[TASK] Si interstitial defect near the interface between SiO2 and the underlying Si3N4, 2.3 Å inward from interface 1 in amorphous Si3N4, bonded to 2 N at q = +2 and to 1 N + 3 Si at q = -2 (remark: one site in one model; includes a wider rearrangement of the stack; the same calculation in HSE06 missed its lab check): E(0/-1) − EV, with EV of amorphous Si3N4 = 2.34 eV